Compound	Space group	expt.	Method	Result
TlNaF4	P4/mmm	-	r²SCAN shifted to the HSE06 gap	no(589 nm) 1.65; refractive index n in the crystallographic c direction at λ = 589 nm 1.62
RuBaNa2F8	P2/m	-	r²SCAN shifted to the HSE06 gap	RI at 589 nm (41° from the c axis) 1.50; n (E ∥ b, λ = 589 nm) 1.52; refractive index for 589 nm light polarised at an angle of 41° to the a-axis 1.56
VCrY2O8	F222	-	r²SCAN+U shifted to the HSE06 gap	refractive index na at 589 nm 2.24; n (E ∥ b, λ = 589 nm) 2.04; refractive index n in the crystallographic c direction at λ = 589 nm 2.02
LiH2I	Cmcm	-	r²SCAN+rVV10 shifted to the HSE06 gap	refractive index na at 589 nm 1.77; n (E ∥ b, λ = 589 nm) 1.73; refractive index n in the crystallographic c direction at λ = 589 nm 1.80
BiO2 (bismuth tetroxide)	C2/c	-	r²SCAN shifted to the HSE06 gap	n (E ∥ b, λ = 589 nm) 2.53; RI at 589 nm (42° from the c axis) 2.60; refractive index for 589 nm light polarised at an angle of 24° to the a-axis 2.69
InNa3Rb2O4	Pnnm	-	r²SCAN shifted to the HSE06 gap	refractive index na at 589 nm 1.77; n (E ∥ b, λ = 589 nm) 1.75; refractive index n in the crystallographic c direction at λ = 589 nm 1.76
NpLi7S6	R3	-	r²SCAN shifted to the HSE06 gap	no(589 nm) 2.40; refractive index n in the crystallographic c direction at λ = 589 nm 2.66
Cd2BiHoO6	R3	-	r²SCAN shifted to the HSE06 gap	no(589 nm) 2.21; refractive index n in the crystallographic c direction at λ = 589 nm 2.17
C17H16N2O4S	P-1	-	r²SCAN+rVV10 shifted to the HSE06 gap	refractive index for 589 nm light polarised at an angle of 39° to the a-axis 1.56; RI at 589 nm (35° from the c axis) 2.06; refractive index at 589 nm in a direction 44° from the b axis 2.28
SnB2S4	Cccm	-	r²SCAN shifted to the HSE06 gap	refractive index na at 589 nm 2.88; n (E ∥ b, λ = 589 nm) 3.07; refractive index n in the crystallographic c direction at λ = 589 nm 3.02
HgCaTl2F6	P-1	-	r²SCAN shifted to the HSE06 gap	refractive index for 589 nm light polarised at an angle of 25° to the a-axis 1.79; refractive index at 589 nm in a direction 38° from the b axis 1.80; RI at 589 nm (39° from the c axis) 1.81
Os2BaO6	P-31m	-	r²SCAN shifted to the HSE06 gap	no(589 nm) 3.08; refractive index n in the crystallographic c direction at λ = 589 nm 2.17
KMnCl3·2H2O	P-1	-	r²SCAN+U shifted to the HSE06 gap	refractive index at 589 nm in a direction 29° from the b axis 1.60; RI at 589 nm (28° from the c axis) 1.64; refractive index for 589 nm light polarised at an angle of 37° to the a-axis 1.67
CdRbCsBr4	Ama2	-	r²SCAN+rVV10 shifted to the HSE06 gap	refractive index na at 589 nm 1.75; n (E ∥ b, λ = 589 nm) 1.74; refractive index n in the crystallographic c direction at λ = 589 nm 1.75
Ca2Rb3Br6F	I4/mmm	-	r²SCAN+rVV10 shifted to the HSE06 gap	no(589 nm) 1.68; refractive index n in the crystallographic c direction at λ = 589 nm 1.66
RhCoCsF6	Imma	-	r²SCAN+U shifted to the HSE06 gap	refractive index na at 589 nm 1.69; n (E ∥ b, λ = 589 nm) 1.77; refractive index n in the crystallographic c direction at λ = 589 nm 1.71
InNb2F11	Ibam	-	r²SCAN shifted to the HSE06 gap	refractive index na at 589 nm 1.63; n (E ∥ b, λ = 589 nm) 1.71; refractive index n in the crystallographic c direction at λ = 589 nm 1.72
CrNaF4	P21/c	-	r²SCAN+U shifted to the HSE06 gap	RI at 589 nm (7° from the c axis) 1.47; n (E ∥ b, λ = 589 nm) 1.48; principal refractive index at 589 nm (axis close to the bc-plane normal) 1.52
Co2V2O11Se2	P21/m	-	r²SCAN+U shifted to the HSE06 gap	RI at 589 nm (25° from the c axis) 2.07; n (E ∥ b, λ = 589 nm) 2.24; refractive index for 589 nm light polarised at an angle of 36° to the a-axis 2.29
paraelectric antimony sulfide iodide	Pnma	SbSI (phase not stated): refractive index 3.2 (single crystal, middle principal value, typical value), refractive index 2.7 (least principal value)	r²SCAN+rVV10 shifted to the HSE06 gap	refractive index na at 589 nm 3.06; n (E ∥ b, λ = 589 nm) 4.04; refractive index n in the crystallographic c direction at λ = 589 nm 3.72
SnTiO4	I-4m2	-	r²SCAN shifted to the HSE06 gap	no(589 nm) 2.15; refractive index n in the crystallographic c direction at λ = 589 nm 2.11
SnCs2TeS2	C2/m	-	r²SCAN+rVV10 shifted to the HSE06 gap	n (E ∥ b, λ = 589 nm) 2.04; refractive index for 589 nm light polarised at an angle of 51° to the a-axis 2.18; RI at 589 nm (16° from the c axis) 2.45
ScPSe2S2	P-1	-	r²SCAN+rVV10 shifted to the HSE06 gap	refractive index (589 nm, nearly ⊥ ab plane) 2.51; refractive index at 589 nm in a direction 16° from the b axis 2.82; refractive index for 589 nm light polarised at an angle of 4° to the a-axis 2.88
UK2TeO7	P21/c	-	r²SCAN shifted to the HSE06 gap	refractive index (589 nm, nearly ⊥ ab plane) 1.83; n (E ∥ b, λ = 589 nm) 1.86; refractive index for 589 nm light polarised at an angle of 10° to the a-axis 1.87
Tl2PdF5	P4/mmm	-	r²SCAN shifted to the HSE06 gap	no(589 nm) 1.79; refractive index n in the crystallographic c direction at λ = 589 nm 2.83
CrCoRbF6	C2/m	-	r²SCAN+U shifted to the HSE06 gap	RI at 589 nm (7° from the c axis) 1.50; principal refractive index at 589 nm (axis close to the bc-plane normal) 1.52; n (E ∥ b, λ = 589 nm) 1.52
U2CaBa3O9	P-3m1	-	r²SCAN+U shifted to the HSE06 gap	no(589 nm) 2.02; refractive index n in the crystallographic c direction at λ = 589 nm 2.03
SnInLiO4	Imma	-	r²SCAN shifted to the HSE06 gap	refractive index na at 589 nm 1.88; n (E ∥ b, λ = 589 nm) 1.86; refractive index n in the crystallographic c direction at λ = 589 nm 1.87
SrAs4	P41212	-	r²SCAN+rVV10 shifted to the HSE06 gap	no(589 nm) 3.68; refractive index n in the crystallographic c direction at λ = 589 nm 3.97
C17H16ClN2O2P	P-1	-	r²SCAN+rVV10 shifted to the HSE06 gap	refractive index at 589 nm in a direction 38° from the b axis 1.71; RI at 589 nm (10° from the c axis) 1.76; refractive index for 589 nm light polarised at an angle of 30° to the a-axis 1.98
CaNaSb	P-62m	-	r²SCAN+rVV10 shifted to the HSE06 gap	no(589 nm) 3.66; refractive index n in the crystallographic c direction at λ = 589 nm 4.06
C16H20CuN4O6	P-1	-	r²SCAN+rVV10 shifted to the HSE06 gap	refractive index for 589 nm light polarised at an angle of 35° to the a-axis 1.57; refractive index at 589 nm in a direction 15° from the b axis 1.78; RI at 589 nm (45° from the c axis) 1.91